Computed values

## Al1 N1 O2 Zn2 in Cmc2_1, orthorhombic
WC results
reciprocal of the direction-averaged inverse hole effective mass: 0.984 mₑ

## Ba2AuN in R3m
r2SCAN+D3(BJ) results
remark: doubtful: it includes the strain energy of another functional's geometry
energy difference ΔE with respect to the R-3m phase: 2.25 meV per atom